compound & space group & case & functional & remark & result \\
\hline
tetragonal SrPdPb$_{3}$ & I4mm & - & HSE06 & doubtful & density of states N(E) averaged over approximately E$_{F}$ ± 0.2 eV 0.300 states/eV per atom \\
monoclinic Sr$_{4}$Mg$_{4}$SnSb$_{3}$ & Pm & - & HSE06 & doubtful: it includes the strain energy of another functional's geometry & formation enthalpy -0.72 eV per atom \\
UAg2Si2 & I4/mmm & - & PBEsol & without LO-TO splitting & highest Γ-point phonon frequency 478 cm^-1 \\
rhombohedral In$_{2}$Ga$_{5}$PBi$_{6}$ & R3m & - & PBEsol & - & volume per atom 31.7 Å³ per atom \\
rhombohedral NbS$_{2}$H & R3m & - & r²SCAN+D3(BJ) & - & conduction-band effective mass 0.72 m_e \\
cubic triiron aluminide & Fm$\bar{3}$m & +1.5% uniaxial strain along [110], other dimensions held & MEAM (force field) & - & ΔE vs. the undeformed cell 2.228 meV/atom; uniaxial stress σ (positive in tension) 3.927 GPa \\
Ba3Bi4O9 & R32 & - & evGW0@r²SCAN & - & calculated minimum vertical band gap 2.489 eV \\
cubic Pd$_{3}$Al$_{7}$ & Im$\bar{3}$m & - & SevenNet-l3i5 (machine-learned potential) & - & speed of sound (longitudinal, polycrystalline) 5.563 km/s; polycrystalline shear wave velocity 2.215 km/s; elastic Debye temperature θ$_{D}$ 290.2 K \\